First-principles data

Crystal; Space group; Method; Result
Rb3Ce3ThSe8; R-3m; r2SCAN+rVV10; "sizes of spin moments (with spin-orbit coupling, Ce) 1.00 μB; net spin moment (with spin-orbit coupling) 0.99 μB per formula unit"
YbHgO2; No. 166; DFT (r2SCAN); sizes of spin moments (with spin-orbit coupling, Yb) 0.73 μB